[r2SCAN meta-GGA] low-density a-InGaZnO4 model with ρ = 5.53 g·cm⁻³, Ga atom (bonded to 4 O; 3.32 Å from the defect) at an O vacancy (charge +2; the missing O was bonded to 2 In and 2 Ga; nearest metals In at 2.3 Å, Ga at 2.5 Å, In at 2.6 Å, Ga at 3.0 Å and Ga at 3.3 Å) (remark: such values missed their lab check; a learned potential made the glass): quadrupole coupling C_Q of ⁷¹Ga = -20.8 MHz, field-gradient asymmetry η = 0.21